Simulation summary

According to transition-state theory on r2SCAN+rVV10, the etch step (*N)ZrF3 + H2O(g) → *NH + ZrF3(OH)(g) (H2O breaking the last Zr-N back bond; once the site has reacted with 2 HF; Zr in place of the reacting Si atom; the site also has a dative bond to *NH2) on β-Si3N4(0001) with 6.0 × 10¹⁴ NH2/cm² and 6.0 × 10¹⁴ NH/cm² (simulation cell of 1.50 nm²) (remark: this method missed its lab check on barriers; the products lie above the transition state) has a log10 of the rate of crossing the barrier in s⁻¹ (from the gas at 1 Torr, per free site, 25 °C) of 1.4, a log10 of the rate of crossing the barrier in s⁻¹ (from the gas at 1 Torr, per free site, 250 °C) of 1.3, a log10 of the rate of crossing the barrier in s⁻¹ (from the gas at 1 Torr, per free site, 600 °C) of 1.3, a log10 of the rate constant of crossing the barrier in s⁻¹ (from the adsorbed state, 25 °C) of 3.4, a log10 of the rate constant of crossing the barrier in s⁻¹ (from the adsorbed state, 250 °C) of 7.3 and a log10 of the rate constant of crossing the barrier in s⁻¹ (from the adsorbed state, 600 °C) of 9.3.

At the rev-vdW-DF2 level, subsurface interstitial P under the Al/Ir-terminated IrAl(110) surface (2.0 P atoms/nm², most stable site 2.15 to 4.3 Å deep) (remark: this method missed its lab check on pure metals; a whole plane shifted sideways, so it may depend on the slab's size; metastable, as a structure with a displaced host atom lies lower) shows an absorption energy (P taken from gaseous PH3 minus 3/2 H2, negative if exothermic) of 4.86 eV and an energy relative to P on the surface of 5.97 eV.

At the HSE06 on r2SCAN geometries level, an In atom (bonded to 6 O; 2.82 Å from the defect) at interstitial H (charge -1; as a hydroxyl; nearest metals In at 2.6 Å, In at 2.8 Å, Ga at 2.9 Å, Ga at 3.0 Å and Ga at 3.4 Å) in amorphous indium gallium oxide with an atomic In:Ga ratio of 1:2 (remark: such values missed their lab check, which had only other elements; a learned potential made the glass; metals trap two of the electrons, and in HSE06 such forms are almost never as stable as charge +1) shows a quadrupole coupling C_Q of ¹¹⁵In of 177 MHz.

According to r2SCAN+rVV10, (0001)-oriented wurtzite Al0.67Sc0.33N between short-circuited ruthenium-terminated RuAl(001) electrodes (RuAl of CsCl structure type constrained to the film's in-plane cell, ordered alloy 8 cationic layers thick with minority cations along zigzag chains, one domain, sharp interfaces) (remark: not checked against measurements) has a mean out-of-plane polar cation-anion offset in the bulk of 0.50 Å.

At the PBEsol + Boltzmann transport level, Si-terminated fluorite-structure CoSi2(100) with 15.9 × 10¹⁴ O atoms/cm², randomly deposited and then annealed (average of 2 samples, 113 Å² surface supercell) (remark: the same calculation in r2SCAN missed its lab check on pure metals; the bare face reconstructs in this cell) shows a diffuseness 1 - p of electron scattering (share of drift momentum lost, 0 if specular) of 0.812 and an added resistivity times thickness per surface of a thick film of 13.42 μΩ cm nm.

According to PBEsol on HSE06 geometries, a Zr self-interstitial in monoclinic ZrO2 (charge +1, spin 1/2, about C1 symmetry, nucleus: O with 4 Zr at 2.13 to 2.26 Å, 4.7 Å from the atom with the most spin) has an isotropic ¹⁷O hyperfine coupling a of -3.63 MHz, an axial ¹⁷O hyperfine coupling b (A∥ = a + 2b) of -1.95 MHz, a quadrupole coupling eQVzz/h of ¹⁷O of -0.62 MHz and a net spin on the atom (in its Voronoi cell) of 0.015 electrons.

According to transition-state theory on optB88-vdW//r2SCAN+rVV10, the reaction [C2H3O2]* + Mo(PhEt)2 → [C2H3O2]Mo(PhEt)* + PhEt (Mo(PhEt)2 = bis(ethylbenzene)molybdenum) at a full inhibitor layer of acetic acid (bound by AcOH → C2H3O2* + ½ H2; 5.6 per nm²) on clean TiN (100) facet (10 Pa gas pressure, 1.78 nm² cell) (remark: not checked against measurements; a spectator ligand has slipped on or left its metal; an unconfirmed saddle; with estimated vibrations) has a log10 of the net rate per site in s⁻¹, ignoring competing reactions (150 °C) of -35.3, a log10 of the net rate per site in s⁻¹, ignoring competing reactions (250 °C) of -28.9 and a log10 of the net rate per site in s⁻¹, ignoring competing reactions (350 °C) of -24.5.

According to PBE0-D3(BJ) on r2SCAN+rVV10 geometries, the reaction Si-O + HF → Si-F + H-O of one molecule with one Si-O bond in amorphous MgSiO3 (at one 1.62 Å bond picked as typical, with the attacked Si bonded to 4 O, and the leaving O to 1 Si and 2 Mg at angles of 98° and 130° to the bond) (remark: not checked against measurements; a learned potential made the glass; other bonds change too; the search is unsure in glasses with a metal) has an energy of the molecule beside the bond before it reacts (relative to the free gas and the empty glass) of -1.07 eV.